DFT results

LAK run on BaCd11 [I41/amd], after r2SCAN structural relaxation finished: G/A (ballistic) across (001) = 0.213 ×10¹⁵ S/m², G/A (ballistic) across (100) = 0.252 ×10¹⁵ S/m², G/A (ballistic) across (110) = 0.244 ×10¹⁵ S/m², G/A (ballistic) across (101) = 0.233 ×10¹⁵ S/m², G/A (ballistic) across (111) = 0.241 ×10¹⁵ S/m²
HSE06 run on B31 NiSi (remark: not checked against measurements) finished: G/A (ballistic) across (001) = 0.510 ×10¹⁵ S/m², G/A (ballistic) across (100) = 0.630 ×10¹⁵ S/m², G/A (ballistic) across (010) = 0.574 ×10¹⁵ S/m², G/A (ballistic) across (110) = 0.610 ×10¹⁵ S/m², G/A (ballistic) across (101) = 0.622 ×10¹⁵ S/m², G/A (ballistic) across (011) = 0.571 ×10¹⁵ S/m²